{"compound": "rhombohedral InGaZnO₄ (R3m) with V substituting for 11.1% of the Zn (1.4×10²¹ dopants per cm³)", "system": "crystal with Ga and Zn in separate layers, periodic array of neutral dopants, at the undoped r2SCAN lattice, no spin-orbit coupling", "method": "LAK on r2SCAN geometries", "remark": "not checked against measurements", "centroid of the lowest majority-spin V d-derived conduction-band level above the VBM [eV]": 4.30, "Ed,min − EV for the lowest majority-spin V d level in the conduction band [eV]": 4.07, "lowest majority-spin V d CB resonance, upper edge above Ev [eV]": 4.43, "occupancy of the lowest majority-spin V d resonance in the conduction band [%]": 0.0, "V-projected weight of the lowest spin-majority V d state in the conduction band [%]": 70}